Computed values

| crystal | space group | system | method | remark | result |
|---|---|---|---|---|---|
| In2AsP | P3m1 | +2% biaxial strain in the (0001) plane | PET-OMat-S (machine-learned potential) | - | elastic strain energy 7.865 meV/atom; mean in-plane normal stress in the tension-positive convention 2.165 GPa |
| MnSe4SrTi | Imma | biaxially strained by +1.5% in the (001) plane | PET-OMat-S (machine-learned potential) | - | elastic strain energy 2.395 meV/atom; mean in-plane normal stress in the tension-positive convention 0.917 GPa |
| W3GeSi5 | Imm2 | -1.6% biaxial strain in the (001) plane | PET-MAD-S 1.6 (machine-learned potential) | - | elastic strain energy 10.10 meV/atom; mean in-plane normal stress in the tension-positive convention -7.769 GPa |
| CuAu-ordered Ga2PAs | P-4m2 | +0.5% uniaxial strain along [001] | PBE+D3(BJ) | - | elastic strain energy 0.147 meV/atom; σ (uniaxial, tension positive) 0.434 GPa |
| hexagonal lanthanum(III) oxide | P-3m1 | biaxially strained by -3% in the (0001) plane | PET-MAD-S 1.6+D3(BJ) (machine-learned potential) | - | elastic strain energy 23.20 meV/atom; mean in-plane normal stress in the tension-positive convention -8.062 GPa |
| ordered Mg0.5Zn0.5O | P3m1 | biaxially strained by +1.5% in the (0001) plane | GGA-PBE | - | elastic strain energy 2.796 meV/atom; mean in-plane normal stress in the tension-positive convention 2.774 GPa |
| Ti4CN3 | Pmmm | -2% biaxial strain in the (010) plane | PET-MAD-S 1.6 (machine-learned potential) | - | elastic strain energy 15.62 meV/atom; mean in-plane normal stress in the tension-positive convention -13.56 GPa |
| FeMnNi2 | I-4m2 | uniaxial strain ∥ [100]: +1.5% | MEAM (force field) | not the ground state | elastic strain energy 0.843 meV/atom; σ (uniaxial, tension positive) 1.564 GPa |
| orthorhombic barium titanium oxide | - | biaxially strained by +2% in the (001) plane | MACE-MPA-0 (machine-learned potential) | - | elastic strain energy 9.538 meV/atom; mean in-plane normal stress in the tension-positive convention 5.410 GPa |
| In3AlO6 | R3 | +1.6% biaxial strain in the (0001) plane, other dimensions held | DFT-LDA | doubtful | elastic strain energy 8.249 meV/atom |
| BaO6SrZr2 | P4/mmm | biaxially strained by +1.5% in the (001) plane | GGA-PBE | - | elastic strain energy 6.364 meV/atom; mean in-plane normal stress in the tension-positive convention 4.689 GPa |
| BiGe2Sb3Te8 | Cm | uniaxial strain ∥ [010]: +3% | r2SCAN meta-GGA | - | elastic strain energy 4.562 meV/atom; σ (uniaxial, tension positive) 1.451 GPa |
| NbTi3Si2Ge2 | Pm | +1.5% biaxial strain in the (001) plane | r2SCAN+D3(BJ) | doubtful: it includes the strain energy of another functional's geometry | elastic strain energy 8.965 meV/atom |
| Co2Pt2PdNi | C2/m | +0.5% biaxial strain in the (001) plane | EAM (force field) | - | elastic strain energy 0.514 meV/atom; mean in-plane normal stress in the tension-positive convention 1.303 GPa |
| CuLiS8Ti4 | F-43m | uniaxial strain ∥ [111]: -2% | PET-OMAD-S (machine-learned potential) | - | elastic strain energy 1.917 meV/atom; σ (uniaxial, tension positive) -1.703 GPa |
| β-tin-type InSb | I-4m2 | +1.6% biaxial strain in the (001) plane | PBE+D3(BJ) | doubtful | elastic strain energy 5.639 meV/atom |